First-principles data

- ordered GeAs0.25P0.75 (space group I4mm, #107): DFT (LDA) electronic density of states near the Fermi level (within about 0.2 eV) 0.220 states/eV per atom
- Zr2InS4 (space group P2/m, #10): optB86b-vdW electronic density of states near the Fermi level (within about 0.2 eV) 0.345 states/eV per atom
- Li4HfPtO6 (space group C2, #5): DFT-r2SCAN highest zone-center phonon frequency of the computed cell 625.3 1/cm, ΔE_mix vs. C2/m Li2PtO3 and C2/m Li2HfO3 4.412 meV/atom
- VSe2 (space group P42/mnm): DFT-PBEsol electronic density of states near the Fermi level (within about 0.2 eV) 0.860 states/eV per atom, spin polarisation in the vicinity of the Fermi level 16.18 %, maximum local spin moment 0.239 μ_B
- In2SSe2 (space group Cm, #8): DFT-PBEsol (remark: without LO-TO splitting) highest Γ-point phonon frequency 287 1/cm
- Ti4TaWAl6 (space group C2/m, #12): r²SCAN+SOC electronic density of states near the Fermi level (within about 0.4 eV) 0.623 states/eV per atom, ΔE_mix vs. Cmmm Ti2TaAl3 and Cmmm Ti2WAl3 7.024 meV/atom
- PtS2Cl2 (space group C2/m, #12), +2.4% axial strain in the [010] direction: rev-vdW-DF2 strain energy per atom 3.510 meV/atom, uniaxial stress σ (positive in tension) 2.350 GPa
- Ca2AlVO6 (space group Fm-3m, #225): DFT-PBEsol E_f -2.95 eV atom⁻¹
- monoclinic BaBiO3 (space group C2/m), -2% biaxial strain in the (001) plane: DFT-PBEsol (remark: doubtful: the gap is so narrow that the bands may be crossed or inverted) calculated min. direct gap 0.946 eV
- La5Cu (space group P4/mmm, #123): rVV10 electronic density of states near the Fermi level (within about 0.4 eV) 1.518 states/eV per atom
- Ca3CuAl3Sn2 (space group P-62m): TM (remark: doubtful: it includes the strain energy of another functional's geometry) E_f -0.41 eV atom⁻¹
- ordered AlAs0.8Sb0.2 (space group Imm2, #44): DFT-r2SCAN E_f -0.54 eV atom⁻¹